Calculated properties

With MACE-MPA-0 (machine-learned potential), we obtain for a (11-20) slab of Y2CN2O2 [P-3m1] (3.7 Å thick) a surface energy of 0.88 J/m².